First-principles data

Calculations on Cs2Pd3Tl4In (space group R-3m) with r²SCAN yield a mass per unit volume of 8.26 g cm⁻³, an energy relative to the most stable decomposition products of 21 meV/atom, an atomization energy per atom of 2.74 eV per atom and a D(EF) of 0.43 per eV per atom. Calculations on NiMn2O4 (space group Fdd2) with r2SCAN+U yield a formation enthalpy of -1.74 eV per atom. Calculations on TiFe6Ga2Ge4 (space group P6/mmm) with r²SCAN yield a calculated VBM–CBM gap of 0.00 eV. Calculations on Cs1 Fe2 K1 Se4 (space group C2, monoclinic) with r²SCAN yield a cell volume per atom of 31.0 Å^3/atom. Calculations on N2 Ta1 Y1 (space group P63/mmc, hexagonal) (compare: mixture) with LDA yield a V0 (LDA) of 11.59 Å^3/atom and an E_f (LDA) of -1.848 eV per atom. With PBE, we obtain for As1 N1 Sr3 (space group Pnma, orthorhombic) a mass per unit volume of 4.36 g cm⁻³, an energy relative to the most stable decomposition products of -77 meV/atom and an atomization energy per atom of 3.52 eV per atom. With HSEsol, we obtain for Ra2SnBr3Cl3 (space group P212121) a formation enthalpy of -2.03 eV per atom. With r2SCAN+rVV10, we obtain for Br5 Fr2 I1 (space group P21/m, monoclinic) a formation enthalpy of -1.08 eV per atom. With r²SCAN, we obtain for orthorhombic sodium tantalate (space group Pnma, orthorhombic) a bulk modulus B0 of 134 GPa. Calculations on Cs1 Na1 O1 (space group P4/nmm, tetragonal) with PBE yield a net magnetic moment μ of 0.00 μB per atom. Calculations on Ba1 I5 Sb1 Sr3 (space group P2/m, monoclinic) with r2SCAN+rVV10 yield a mass per unit volume of 4.25 g cm⁻³ and an atomization energy per atom of 3.63 eV per atom. Calculations on LiSrH3 (strontium lithium hydride) (space group P-3m1, trigonal) with GW (G0W0@r2SCAN) yield a calculated VBM–CBM gap of 4.18 eV. With r2SCAN+U, we obtain for Br2 Cl4 Re1 V1 (space group Cm, monoclinic) a maximum local magnetic moment of 1.95 μ_B and a volume magnetization μ0M of 0.21 T. Calculations on B2 Mn1 W1 (space group I-4m2, tetragonal) with r²SCAN yield a formation enthalpy of -0.43 eV per atom. Calculations on Ba1 O4 Ra3 (space group P-6m2, hexagonal) with HSE06 yield a calculated smallest valence-to-conduction band separation at the same k-point of 3.68 eV. With r²SCAN, we obtain for Li3FeN2 (space group P1) a maximum local magnetic moment of 3.16 μ_B, a volume magnetization μ0M of 0.00 T and an energy advantage of parallel spin alignment over the best alternative arrangement of -512.5 meV per magnetic atom.